DFT results

crystal	symmetry	system	theory	remark	ΔEf [eV]
ordered Ge0.125Si0.875	P-4m2, no. 115	neutral V_Ge center, 64-atom cell, Ge-rich	DFT-PBEsol	-	3.3
ZrTiW2Si8	C222, no. 21	neutral V_Si center (next to 9 Si, 1 Ti, 2 W and 2 Zr), 24-atom cell, from the pure elements	DFT-r2SCAN	-	1.4
Sn5Ge3Si6	P1	neutral Ge-on-Si antisite (next to 1 Ge and 3 Sn), 28-atom cell, from the pure elements	DFT-PBEsol	-	-0.1
SrCo2N2	I4/mcm, no. 140	neutral V_Co center, 30-atom cell, from the pure elements	DFT-r2SCAN	-	0.9
YPd4Zn8	C2/m, no. 12	neutral V_Pd center (site 2 of 2), 26-atom cell, from the pure elements	PET-OMat-S (machine-learned potential)	-	1.7
Sc2ZrZn	P4/mmm	neutral Zn vacancy, 32-atom cell, from the pure elements	r2SCAN+SOC	doubtful: it includes the strain energy of another functional's geometry	1.6
Mg2TaAlB8	P6/mmm	neutral Al vacancy, 48-atom cell, from the pure elements	MACE-MPA-0 (machine-learned potential)	-	1.5
ordered Mg0.25Hg0.75Te	Pmn2_1, no. 31	neutral V_Te center (site 3 of 3), 32-atom cell, from the pure elements	DFT-r2SCAN	-	1.6
ordered Hf0.25Zr0.75	Pmm2, no. 25	neutral C_i center, 32-atom cell, Zr-rich	SevenNet-l3i5 (machine-learned potential)	-	-2.3
Ba2TiRuO6	P4/mmm	neutral Ti-on-Ru antisite, 40-atom cell, from the pure elements	MACE-MPA-0 (machine-learned potential)	-	-6.9
TiTa2Nb3C3	R3	neutral N interstitial, 36-atom cell, from the pure elements	r2SCAN+D3(BJ)	-	-2.7
YCuMnGe2	I-4m2, no. 119	neutral V_Cu center, 25-atom cell, from the pure elements	DFT-PBEsol	-	1.0